Calculated properties

4H-SiC, Mo in an interstitial position (Moᵢ), 4H polytype, charge +1, spin 1/2, about C3v symmetry, nucleus: Si with 4 C at 1.86 to 1.89 Å, 4.91 Å from the atom with the most spin, mean of 3 alike / HSE06 (remark: the isotropic part lacks core polarization) / eigenvalue of A(²⁹Si) closest to zero -5.04 MHz / ²⁹Si principal hyperfine coupling constant (intermediate in magnitude) -5.09 MHz / ²⁹Si principal hyperfine coupling constant of largest magnitude -6.14 MHz
Si, Ga-Pt pair (GaSi–PtSi), charge 0, spin 1/2, about Cs symmetry, nucleus: Si with 3 Si at 2.34 to 2.36 Å and 1 Ga at 2.39 Å, 4.01 Å from the atom with the most spin / HSE06 (remark: the isotropic part lacks core polarization) / eigenvalue of A(²⁹Si) closest to zero -22.9 MHz / ²⁹Si principal hyperfine coupling constant (intermediate in magnitude) -23.2 MHz / ²⁹Si principal hyperfine coupling constant of largest magnitude -40.1 MHz